AlN(10-10) surface with each top-layer Al capped by one NH₂ and each top-layer N by one H, band of the Mo-Cl stretch of Cl bonded to Mo (one mode per cell) at the reacting site after the step N-H* + MoO2Cl2 → N-MoO2Cl* + HCl, slab model with a cell area of 0.9 nm² by r²SCAN+rVV10 (remark: not checked against measurements; the product may have lower forms; less sure, as it couples to atoms that were held) => absolute IR intensity A per cell (E-field perpendicular to the surface) 7.4 km/mol